{"formula": "Au2CaGa4Y", "sg": "Amm2, orthorhombic", "case": "neutral gold-on-calcium antisite defect (Au_Ca), 32-atom cell", "xc": "vdW-DF-C09", "density of states within about 0.4 eV of the Fermi level [states/eV per atom]": 0.324}
{"formula": "CoMg2RuSb2", "sg": "C2/c, monoclinic", "case": "copper-for-cobalt substitution (Cu_Co), 1 in 4", "xc": "BEEF-vdW", "density of states within about 0.4 eV of the Fermi level [states/eV per atom]": 0.590, "spin polarisation near the Fermi level [%]": -2.45, "net spin moment of the cell [μB]": 1.181, "largest spin moment on one atom [μB]": 0.640}